compound & case & method & remark & XPS chemical shift ΔE_b of the O 1s level relative to its mean in the defect-free film [eV] \\
\hline
low-density non-crystalline InGaZnO4 (mass density 4.75 g/cm³) & O atom (neighbours Zn at 1.92 Å (which has 4 O), In at 2.01 Å (5 O), In at 2.19 Å (2 O); 3.15 Å from the defect) at an O vacancy holding one H (charge -1; as H on metal; the missing O was bonded to 2 In and 1 Ga; nearest metals Ga at 1.9 Å, In at 2.0 Å, In at 3.1 Å, Zn at 3.1 Å and In at 3.8 Å) & r2SCAN ΔSCF & not checked against measurements; a learned potential made the glass; it may ionize in a larger cell; metals trap two of the electrons, and in HSE06 such forms are almost never as stable as charge +1; without the cell's charged background, about 0.2 eV higher per unit of positive charge & -1.10 \\